With PBE, we obtain for Ge4 Mn1 Ta1 (C2/m) (ε_[010] = +2.4%, uniaxial) a magnetic moment per atom of 0.21 μ_B/atom.

Calculations on fcc Co (AFM stacking of FM (111) layers) with PW91 yield a magnetic moment per atom of 0.00 μ_B/atom. As measured, Co (close-packed cubic, Fm-3m) has a saturation moment per atom of 1.7 μB.